Task: estimate the r2SCAN meta-GGA result for orthorhombic calcium titanate [Pnma].
Answer: r2SCAN-calculated ε_inf 5.64
As measured, it has an electronic permittivity of 6 (300 K).

Q: What does HSE06 hybrid DFT give for Cd3Al2Si3O12 [Ia-3d]?
A: The calculated lowest direct bandgap is 5.07 eV and the calculated band gap including spin-orbit coupling is 4.95 eV.

Task: estimate the r²SCAN+rVV10 result for CsTl3F4 [P4/nmm].
Answer: crystal density 7.69 g/cc, energy relative to competing phases 48 meV per atom and atomisation energy per atom 3.52 eV atom⁻¹

Q: What does r2SCAN meta-GGA give for β-cadmium orthotellurate?
A: The crystal density is 6.88 g/cc, the energy relative to competing phases is -60 meV per atom and the atomisation energy per atom is 3.57 eV atom⁻¹.

Q: What does r2SCAN meta-GGA give for Sc8ZrN9 [I4/mmm]?
A: The crystal density is 4.66 g/cc, the energy relative to competing phases is -1 meV per atom, the atomisation energy per atom is 6.68 eV atom⁻¹ and the density of states at the Fermi level is 0.10 per eV per atom.

Task: estimate the r2SCAN meta-GGA result for K5AgPb3I12 [Pm].
Answer: bulk modulus K 5 GPa

Task: estimate the r2SCAN meta-GGA result for HfTa2N [P4/nmm].
Answer: total magnetic moment per atom 0.00 μB per atom

Q: What does Boltzmann equation in r²SCAN give for Sr2LaW2N6 [I4/mmm] (temperature: 300)?
A: The mean relative spectral width of the phonon modes at 300 K from Boltzmann transport theory at the r²SCAN level is 1.29 % and the fractional contribution of intermode tunnelling to κph at T = 300 K from the phonon Boltzmann equation in r2SCAN is 2.48 %.

Q: What does r2SCAN meta-GGA give for Zr6Ge2Si [P-62m]?
A: The bulk modulus K is 128 GPa.

Task: estimate the r2SCAN meta-GGA result for Ru15Zn2Al [C2/m].
Answer: formation energy -0.02 eV atom⁻¹

Task: estimate the the study of adsorption in HSE06+D4 (starting from r²SCAN's structures) result for the (100) ScGaAl2O6 surface [P2_1/m].
Answer: ΔE_F* (HSE06+D4) 2.29 eV

Task: estimate the r2SCAN meta-GGA result for ordered Hg0.25Zn0.75Te [P-43m].
Answer: crystal density 6.24 g/cc, energy relative to competing phases 11 meV per atom and atomisation energy per atom 2.21 eV atom⁻¹